Calculated properties

| crystal | space group | case | functional | remark | result | measured |
|---|---|---|---|---|---|---|
| AgCsHg2Si2Te6 | P-1 | - | DFT-PBEsol | - | shear modulus 6 GPa; Young's modulus 15 GPa | - |
| AlGeTe | P-3m1 | - | r²SCAN+rVV10 | - | bulk modulus 33 GPa | - |
| (11-20)-oriented Pd3Y7 surface | P63mc | - | DFT-r2SCAN | - | surface energy 1.08 J/m2 | - |
| Br6Lu3Tb | P2/m | - | r²SCAN+rVV10 | - | bulk modulus 26 GPa | - |
| GaNaZn4 | P-6m2 | - | r²SCAN+rVV10 | - | formation energy -0.03 eV/atom | - |
| BeDy2Ru2Si3 | Amm2 | - | DFT-r2SCAN | - | bulk modulus 127 GPa | - |
| (010)-oriented LaO4Ta surface | C2/c | atoms: as cut, against: InP | DFT-r2SCAN | - | semilocal ionisation energy 7.27 eV; semilocal electron affinity 2.67 eV; barrier for electrons from InP without a hybrid 1.66 eV; barrier for holes from InP without a hybrid 1.91 eV; limiting barrier from InP without a hybrid 1.66 eV | - |
| BiI6Tl3 | P21/c | - | r²SCAN+rVV10 | - | volume 39.7 Å³/atom | - |
| GaSe2Tl | I4/mcm | - | DFT-r2SCAN | - | density 6.72 g/cm³; energy above competing phases 11 meV/atom; cohesive energy 3.18 eV/atom | density = 6.72 g/cm³ (TlSe type, high-pressure form II, directly measured density) |
| (211)-oriented CoNiO8Rh4 surface | F-43m | - | DFT-r2SCAN | may be polar | surface energy 1.65 J/m2 | - |
| Ag4Cu3Lu7S14 | P3 | - | DFT-r2SCAN | - | density 6.43 g/cm³; energy above competing phases 20 meV/atom; cohesive energy 4.88 eV/atom | - |
| KNO2Zr2 | R3m | - | DFT-r2SCAN | - | magnetic moment 0.00 μB/atom | - |
| PrNiRhAs2 | P4/nmm | - | DFT-r2SCAN | - | bulk modulus 137 GPa | - |
| BiGaO3 | Pnma | - | a learned potential, on a structure that the potential relaxed and DFT didn't | - | volume by a learned potential, on a structure that it relaxed and DFT didn't 11.49 Å³ per atom; formation energy by a learned potential, on a structure that it relaxed and DFT didn't -1.659 eV per atom; energy above rivals by a learned potential, on a structure that it relaxed and DFT didn't 82 meV per atom | - |
| CsNaLiSb | P-3m1 | - | r²SCAN+rVV10 | - | volume 33.5 Å³/atom | - |
| Ca7Cu8ZnO16 | P4mm | - | DFT-HSE06 | - | volume 11.8 Å³/atom | - |
| LiAlC | Pnma | - | DD-r²SCANH | - | calculated band gap 2.04 eV | - |
| (001)-oriented FeMnOs3 surface | Cmcm | slab: large | DFT-r2SCAN | - | adsorption energy of N by r2SCAN -1.21 eV; adsorption energy of O by r2SCAN -0.78 eV; adsorption energy of N less that of O by r2SCAN -0.43 eV | - |
| NiSO4 | Cmcm | - | DFT-r2SCAN | - | density 4.03 g/cm³; energy above competing phases -97 meV/atom; cohesive energy 4.57 eV/atom | density = 4.01 g/cm³ (orthorhombic (I), X-ray density, X-ray diffraction) |
| In8Ge6O20(BO4)(PO4) | P1 | - | DFT-r2SCAN | - | volume 12.5 Å³/atom | - |
| CuSiTe | P-3m1 | - | r²SCAN+rVV10 | - | magnetic moment 0.00 μB/atom | - |
| Th3MnSi5 | P-62m | - | DFT-r2SCAN | - | formation energy -0.63 eV/atom | - |
| AgNaO4Sc2 | P-3m1 | - | PBEsol with ACBN0's U's | - | mean U of the most electronegative anion's p shell by ACBN0 5.9 eV | - |
| MgSn2Te4 | R-3m | - | r²SCAN+rVV10 | - | volume 30.4 Å³/atom | - |
| FeLiO6Y2 | P21/c | neutral O vacancy, O-rich | r²SCAN+rVV10 | - | formation energy 2.53 eV | - |
| Ag3Se4V | P-43m | - | r²SCAN+rVV10 | - | volume 28.2 Å³/atom | - |
| Ba3Ni2Cr(P2O7)3 | P-1 | - | r²SCAN+U | - | calculated band gap with spin-orbit coupling 1.45 eV | - |
| NiV2O6 | P-1 | - | DFT-r2SCAN | - | calculated least direct gap 1.69 eV | - |
| Al39Ti19Zr2 | Pmmm | - | DFT-r2SCAN | - | shear modulus 87 GPa; Young's modulus 209 GPa | - |
| SrCaNi | Cmcm | - | DFT-r2SCAN | the magnetic order is undecided | largest atomic moment 0.20 μB; magnetisation 0.00 T; size of the spin polarisation at Fermi level 0.00 %; lead of parallel spins over the best other order -1.4 meV per magnetic atom | - |
| Cd2InGaGe2N6 | Pna21 | - | DFT-r2SCAN | - | density 6.71 g/cm³; energy above competing phases 6 meV/atom; cohesive energy 3.85 eV/atom | - |
| C4Ti3W | P63/mmc | - | DFT-r2SCAN | - | bulk modulus 296 GPa | - |